{"compound": "Cs2ZnMn2Te4", "space_group": "P42/nnm", "method": "HSE06", "computed band gap [eV]": 2.70}